First-principles data

Calculations on TiSe₃ (space group P2₁/m, monoclinic) with r²SCAN+rVV10 yield a heat of formation of -0.96 eV atom⁻¹. With r²SCAN+rVV10, we obtain for Ba₃O₂ (space group P4/nmm, tetragonal) a heat of formation of -2.20 eV atom⁻¹. With DFT-r2SCAN, we obtain for Ba₂Hg₃S₂ (space group P4/nmm, tetragonal) a heat of formation of -1.32 eV atom⁻¹. With DFT-r2SCAN, we obtain for HgZnAsBr (space group Pna2₁, orthorhombic) a heat of formation of -0.47 eV atom⁻¹. Calculations on HfFe4P12 (space group Im-3) with DFT-r2SCAN yield a heat of formation of -0.43 eV atom⁻¹. Calculations on Tl₃FeS₄ (space group C2, monoclinic) with DFT-r2SCAN yield a heat of formation of -0.39 eV atom⁻¹. Calculations on AlGe₂S₄ (space group Fd-3m, cubic) with r²SCAN+rVV10 yield a heat of formation of -0.47 eV atom⁻¹. Calculations on CaLa2Se4 (space group I-42d) with HSEsol yield a heat of formation of -2.30 eV atom⁻¹. With DFT-r2SCAN, we obtain for In4B9Se9 (space group P-1) a heat of formation of -0.28 eV atom⁻¹. Calculations on Ag₂Pd₃O₉ (space group Immm, orthorhombic) with DFT-r2SCAN yield a heat of formation of -0.20 eV atom⁻¹. Calculations on TlMo₃Te₃ (space group P6₃/m, hexagonal) with r²SCAN+rVV10 yield a heat of formation of -0.34 eV atom⁻¹. Calculations on CsCuTe₂SeS (space group P2₁2₁2₁, orthorhombic) with DFT-r2SCAN yield a heat of formation of -0.48 eV atom⁻¹. Calculations on MoTc6Ge (space group P-6m2) with DFT-r2SCAN yield a heat of formation of 0.07 eV atom⁻¹. Calculations on BeCo₂O₄ (space group Fd-3m, cubic) with r²SCAN+U yield a heat of formation of -1.73 eV atom⁻¹. Calculations on beta-Ti3Au (space group Pm-3n) with DFT-r2SCAN yield a heat of formation of -0.39 eV atom⁻¹. With DFT-r2SCAN, we obtain for HfS (space group P6₃/mmc, hexagonal) a heat of formation of -1.39 eV atom⁻¹. Calculations on TiFe₈Ru₂Si₉ (space group R-3m, rhombohedral) with DFT-PBEsol yield a heat of formation of -0.65 eV atom⁻¹. With DFT-r2SCAN, we obtain for Fe₃Pd₂ (space group P4/mmm, tetragonal) a heat of formation of -0.09 eV atom⁻¹. Calculations on Rb₄NaLu₃Ta₂O₁₂ (space group P222₁, orthorhombic) with r²SCANh yield a heat of formation of -2.94 eV atom⁻¹. Experimentally, PtO2 (phase not stated) has a formation enthalpy of -133.98 kJ/mol, or -0.46287 eV/atom (298 K). With DFT-r2SCAN, we obtain for beta-PtO₂ a heat of formation of -0.62 eV atom⁻¹. Calculations on Cs2PbCl2F2 (space group I4/mmm) with r²SCAN+rVV10 yield a heat of formation of -2.42 eV atom⁻¹. In the lab, BeI2 (phase not stated) shows a formation enthalpy of -192.5 kJ/mol (298.15 K). Calculations on BeI₂ (space group Ibam, orthorhombic) with HSE06+D3 yield a heat of formation of -0.60 eV atom⁻¹. With r²SCAN+U, we obtain for NiSnSi₂O₇ (space group C2, monoclinic) a heat of formation of -2.42 eV atom⁻¹. With DFT-r2SCAN, we obtain for BiNbO₄ (space group P2/c, monoclinic) a heat of formation of -2.29 eV atom⁻¹. With DFT-r2SCAN, we obtain for CsNbB₂O₆ (space group Pmn2₁, orthorhombic) a heat of formation of -2.71 eV atom⁻¹. Calculations on Sr₃LaAgMn₂O₉ (space group P321, trigonal) with r²SCAN+U yield a heat of formation of -2.59 eV atom⁻¹. Calculations on LiVSe₂ (space group P6₃/mmc, hexagonal) with DFT-r2SCAN yield a heat of formation of -1.11 eV atom⁻¹. With DFT-r2SCAN, we obtain for CdSb2O4 (space group P42/mbc) a heat of formation of -1.37 eV atom⁻¹. With DFT-r2SCAN, we obtain for Ti₃Bi (space group Pm-3n, cubic) a heat of formation of -0.18 eV atom⁻¹. With DFT-r2SCAN, we obtain for Cu₂IrO₅ (space group C2/c, monoclinic) a heat of formation of -0.69 eV atom⁻¹. With DFT-r2SCAN, we obtain for CuW₂N₃ (space group P-3m1, trigonal) a heat of formation of -0.34 eV atom⁻¹. With DFT-r2SCAN, we obtain for Sc₂NS (space group Fd-3m, cubic) a heat of formation of -2.10 eV atom⁻¹.